Computed values

formula; symmetry; system; theory; strain energy per atom [meV/atom]; average in-plane normal stress (+ tensile, − compressive) [GPa]
ordered Cd0.5Zn0.5O; #156; biaxial ε∥ = -1%, (0001) plane; GGA-PBEsol; 1.327; -1.388
GaS; P-6m2; +1.5% biaxial strain in the (0001) plane; CHGNet 0.3.0+D3(BJ) (machine-learned potential); 3.192; 1.497